Simulation summary

With r2SCAN, we obtain for BaHfIr in P4/nmm a first-neighbor distance r(Hf–Ir) of 2.65 Å and a first-neighbor distance r(Ba–Ir) of 3.57 Å.
With r2SCAN, we obtain for BaRuZn2Ge in P4/mmm a formation energy of -0.37 eV per atom.
With r2SCAN, we obtain for Ra2PuO2(PO4)2 in C2/m a net magnetic moment μ of 0.13 μB per atom.
Calculations on SrGa2H2 in P-3m1 with r2SCAN yield a real part ε1 of the complex permittivity for 633 nm light of 9.4 and an imaginary permittivity ε″ at 633 nm of 12.
Calculations on SnP4O12 in C2/c with r2SCAN shifted to the HSE06 gap yield a direct optical absorption onset E_onset at 1 μm⁻¹ of 5.87 eV, a calculated blueshift of the absorption onset from the bandgap of 0.87 eV, a direct optical absorption onset E_onset at 10 μm⁻¹ of 7.34 eV, a 589 nm absorption coefficient due to k-conserving transitions of 0.00 per μm and a limiting efficiency of a 0.5-micrometre-thick solar cell based on the direct absorption spectrum of 0.0 %.
With r2SCAN+U, we obtain for Na2NiRhO4 in P2/m a Drude plasma frequency of 1.64 eV, a root mean square (RMS) electron velocity on the Fermi surface of 1.74 ×10⁵ m/s, a bulk resistivity × electron mean free path of 37.1 ×10⁻¹⁶ Ω m², a min. plasma freq. of 0.66 eV, an ωp,max of 2.37 eV and a ρλ product along the best axis of 19.5 ×10⁻¹⁶ Ω m².
Calculations on YNi3Si2 in P6/mmm with r2SCAN yield a first-neighbor distance r(Ni–Si) of 2.33 Å and a first-neighbor distance r(Y–Si) of 2.97 Å.
With r2SCAN, we obtain for Ti3RhPd2 in Pmmm an average QTAIM atomic volume of Ti of 10.4 Å³, an average QTAIM atomic volume of Rh of 19.8 Å³ and an average QTAIM atomic volume of Pd of 20.1 Å³.
Calculations on BaY6Si3B6O24F2 in P3m1 with HSE06 yield a calculated minimum direct energy gap of 7.09 eV and a calculated E_gap with SO coupling of 7.06 eV.
Calculations on AcCuIO6 in C2 with r2SCAN yield a formation energy of -1.47 eV per atom.
With r2SCAN, we obtain for CaNi4As2 in R-3m a C_abs/V of a small sphere in water (400–700 nm) of 25 μm²/μm³ and a C_abs/V of a small sphere in water (700–1350 nm) of 5.8 μm²/μm³.
With r2SCAN, we obtain for Nb3Te2 in P21/m a first-neighbor distance r(Nb–Te) of 2.81 Å and a Nb–Nb nearest-neighbor distance of 2.84 Å.
Calculations on SrIn2 in P63/mmc with r2SCAN yield an average partial charge on strontium by Bader partitioning of 1.32 e and an average partial charge on indium by Bader partitioning of -0.66 e.
With r2SCAN+rVV10, we obtain for Fr2AuI7 in I4/mmm a first-neighbor distance r(Au–I) of 2.67 Å, an I–I nearest-neighbor distance of 2.91 Å and a first-neighbor distance r(Fr–I) of 4.32 Å.
Calculations on BaAg2F6 in P-31m with HSE06 yield a calculated minimum direct energy gap of 1.26 eV.
With r2SCAN+rVV10, we obtain for Ba2SnGeTe5 in Cmc21 a first-neighbor distance r(Ge–Te) of 2.60 Å, a first-neighbor distance r(Sn–Te) of 2.92 Å and a first-neighbor distance r(Ba–Te) of 3.43 Å.